First-principles data

P (space group R-3m, rhombohedral) by rev-vdW-DF2 → hole mass (harmonic mean over directions) 1.634 m_e; vs measured: P (black phosphorus, Cmce): hole mass 0.427 m_e (single crystal, cyclotron mass, field perpendicular to ab plane, 1.3-3.2 meV, cyclotron resonance)